Q: What does DFT-PBEsol give for atomic Cl_ads on the (110) face of W (Im-3m) (Cl bound to 3 terrace W midway between steps, Cl–Cl spacing 8.2 Å parallel to the steps, which run along [1-11] between 11.6 Å terraces on non-reconstructed vicinal (5 4 -1)) (remark: converged only to about 0.04 eV)?
A: The change in work function (Φ − Φ_clean) is -0.14 eV.

Q: What does DFT-PBEsol give for the Ag impurity on the (111) surface of Al (Fm-3m) (Ag adsorbed at a terrace fcc site, one atom every 8.5 Å along the step direction, unreconstructed stepped (332) surface with 13.1 Å wide terraces separated by close-packed, {111}-microfaceted B steps) (remark: converged only to about 0.04 eV)?
A: The change in work function (Φ − Φ_clean) is -0.15 eV.

Q: What does DFT-PBEsol give for the Sb impurity on the (111) surface of Cu (Fm-3m) (Sb dopant occupying a surface Cu lattice site in the middle of the terrace, one dopant per 7.6 Å step length, non-reconstructed (332) vicinal slab, 11.7 Å terraces, close-packed B-step with a triangular microfacet) (remark: converged only to about 0.04 eV)?
A: The change in work function (Φ − Φ_clean) is -0.10 eV.

Q: What does DFT-PBEsol give for atomic P_ads on the (0001) face of Ru (P63/mmc) (P at a mid-terrace hcp site, coordinated to 3 terrace Ru atoms, one P every 8.1 Å along the step direction, B-type step (close-packed, triangular microfacet), unreconstructed stepped (01-19) surface with alternating A/B steps and terraces averaging 10.5 Å wide) (remark: converged only to about 0.04 eV)?
A: The change in work function (Φ − Φ_clean) is 0.02 eV.

Task: estimate the DFT-PBEsol result for the solute Al on the (111) surface of Co (Fm-3m) (unreconstructed, with the B step (close-packed, with a triangular microfacet), on the vicinal (332) surface with terraces 11.3 Å wide, one Al per 7.3 Å of step, with Al in place of a step-edge Co atom) (remark: converged only to about 0.04 eV).
Answer: change in work function (Φ − Φ_clean) 0.00 eV

Task: estimate the DFT-PBEsol result for atomic F_ads on the (110) face of RuAl (Pm-3m) ((5 4 -1) stepped surface, unreconstructed, step direction [1-11], terrace width 10.9 Å, one F every 10.3 Å along the step, F at the step bonding to 1 Al and 1 Ru edge atoms) (remark: converged only to about 0.04 eV).
Answer: change in the work function from the clean surface's, the lower of its 2 distinct values 0.19 eV and change in the work function from the clean surface's, the higher of its 2 distinct values 0.21 eV

Task: estimate the DFT-PBEsol result for the Cu impurity on the (111) surface of Rh (Fm-3m) (Cu_ad bound to the close-packed B-step with a triangular microfacet, one adatom per 8.0 Å step length, non-reconstructed (332) vicinal slab, 12.3 Å terraces) (remark: converged only to about 0.04 eV).
Answer: change in work function (Φ − Φ_clean) 0.03 eV